Computed values

[r2SCAN+rVV10 shifted to the HSE06 gap] NiPS (Pbcn): calculated energy difference ΔE (absorption onset minus band gap) = 0.30 eV, absorption threshold for vertical transitions at α = 10 μm⁻¹ = 2.55 eV, α at 589 nm (direct transitions only) = 0.35 per μm, theoretical maximum power conversion efficiency of a 0.5 μm thick solar cell from direct absorption = 16.2 %
[r2SCAN+rVV10] C18H15Cl3PSb (P-1): normalized first moment of the occupied H 1s projected density of states about the VBM = -5.76 eV, n(Cl 3p) per atom summed over filled states = 5.5, normalized first moment of the occupied Cl 3p projected density of states about the VBM = -2.29 eV